Q: What does HSE06 give for the (010) face of monoclinic Rb2ZrCl4Br2 [#12] (10.9 Å film)?
A: The mean nearest-neighbor separation is 2.718 Å, the distance between the top and bottom atomic planes of the slab is 10.79 Å and the minimum interatomic distance is 2.429 Å.

Task: estimate the PBEsol result for CaZnAsH [R-3m].
Answer: heat of formation -0.69 eV atom⁻¹